Sn2Cu3Ag3 (Pmm2, No. 25), Pd-on-Ag substitution (Pd_{Ag}) (site 2 of 2), -0.75% biaxial strain in the (100) plane (indexed on the ordered cell), 1 in 12
functional: DFT (r2SCAN)
remark: doubtful: it includes the strain energy of another functional's geometry
substitution energy: -1.18 eV